Formula  Symmetry  Functional  Result
PdSe6Br2  P-1  r2SCAN+rVV10 and r2SCAN  electron polaron mass 1.4 m_0
Ba3ZnTa2O9  P-3m1  r2SCAN  electron polaron mass 1.9 m_0
Bi<sub>4</sub>Ti<sub>3</sub>O<sub>12</sub>  Pc  r2SCAN  electron polaron mass 4.8 m_0
SbP<sub>5</sub>  Cm  r2SCAN+rVV10 and r2SCAN  electron polaron mass 0.40 m_0
Ca<sub>2</sub>Pt<sub>3</sub>O<sub>8</sub>  R-3m  r2SCAN  electron polaron mass 2.4 m_0
SrBiO<sub>2</sub>Cl  Cmcm  r2SCAN  electron polaron mass 2.0 m_0
CaAl<sub>2</sub>Sb<sub>2</sub>O<sub>7</sub>  R32  r2SCAN  electron polaron mass 2.8 m_0; polaron effective mass m<sub>p</sub>* (holes) 7.1 m_0
Zn<sub>2</sub>MoO<sub>4</sub>(SeO<sub>3</sub>)  P2<sub>1</sub>  r2SCAN  electron polaron mass 14 m_0
Ga<sub>2</sub>TiO<sub>5</sub>  P2<sub>1</sub>  r2SCAN  electron polaron mass 7.6 m_0
LiNb<sub>3</sub>O<sub>8</sub>  Cmcm  r2SCAN  electron polaron mass 3.0 m_0
ordered Sr<sub>0.5</sub>Ca<sub>0.5</sub>O<sub>2</sub>  C2  r2SCAN  electron polaron mass 4.1 m_0; polaron effective mass m<sub>p</sub>* (holes) 6.6 m_0
BiWSbO<sub>6</sub>  C2  r2SCAN  electron polaron mass 5.0 m_0; polaron effective mass m<sub>p</sub>* (holes) 6.1 m_0
Ba<sub>3</sub>P<sub>6</sub>O<sub>6</sub>N<sub>8</sub>  P-3  r2SCAN  electron polaron mass 2.7 m_0
C6H6CaCl2N2O  Pc  r2SCAN+rVV10 and r2SCAN  electron polaron mass 11 m_0
YPS  Pnma  r2SCAN  electron polaron mass 0.37 m_0
monoclinic ZrO2  P21/c  r2SCAN  electron polaron mass 4.5 m_0
C<sub>4</sub>H<sub>8</sub>ClLiO<sub>2</sub>  P2<sub>1</sub>2<sub>1</sub>2<sub>1</sub>  r2SCAN+rVV10 and r2SCAN  electron polaron mass 3.5 m_0
double perovskite Ca<sub>2</sub>AlNbO<sub>6</sub>  -  r2SCAN  electron polaron mass 5.2 m_0
CaAgBiS<sub>3</sub>  P2<sub>1</sub>/m  r2SCAN  electron polaron mass 0.62 m_0
CsP<sub>4</sub>N<sub>7</sub>  Pnma  r2SCAN  electron polaron mass 1.4 m_0; polaron effective mass m<sub>p</sub>* (holes) 4.1 m_0
BiCu<sub>3</sub>S<sub>3</sub>  P2<sub>1</sub>2<sub>1</sub>2<sub>1</sub>  r2SCAN  electron polaron mass 0.86 m_0
Ba<sub>2</sub>Ti<sub>6</sub>O<sub>11</sub>N<sub>2</sub>  Cm  r2SCAN  electron polaron mass 13 m_0
SrNiTeO<sub>6</sub>  P312  r2SCAN+U  electron polaron mass 5.7 m_0; polaron effective mass m<sub>p</sub>* (holes) 20 m_0
Ca<sub>3</sub>Ti<sub>2</sub>O<sub>7</sub>  Imm2  r2SCAN  electron polaron mass 2.7 m_0; polaron effective mass m<sub>p</sub>* (holes) 4.2 m_0
Cu<sub>2</sub>TiSe<sub>3</sub>  C2/m  r2SCAN  electron polaron mass 1.5 m_0
PbC<sub>4</sub>NH<sub>5</sub>S<sub>2</sub>  P-1  r2SCAN  electron polaron mass 3.9 m_0
CoBO<sub>3</sub>  R-3c  r2SCAN+U  electron polaron mass 2.4 m_0; polaron effective mass m<sub>p</sub>* (holes) 2.4 m_0
Zr<sub>3</sub>Ni<sub>4</sub>Bi<sub>4</sub>  I-42m  r2SCAN  electron polaron mass 0.73 m_0
BiRuS  P2<sub>1</sub>/c  r2SCAN  electron polaron mass 0.52 m_0
TlTbTe<sub>2</sub>  R-3m  r2SCAN+rVV10 and r2SCAN  electron polaron mass 0.93 m_0
TiSnO3  P21/m  r2SCAN+rVV10 and r2SCAN  electron polaron mass 14 m_0; polaron effective mass m<sub>p</sub>* (holes) 2.7 m_0
Ba5Ta4O15  P-3m1  r2SCAN  electron polaron mass 3.8 m_0